Formula, Case, Method, Remark, Wiedemann–Franz electronic thermal conductivity at 300 K [W/mK], a-axis phonon thermal conductivity κph [W/mK], "κL,b [W/mK]", LTC along the c-axis [W/mK]
CaC2-type YC2, 300 K, r²SCAN, "metallic, and in good metals electrons carry most of the heat; the lattice part leaves out scattering by electrons, so may be too high", 51, 28, 28, 76